Calculations on Sn9C (space group #160) with LDA yield a density of states within about 0.2 eV of the Fermi level of 0.228 states/eV per atom.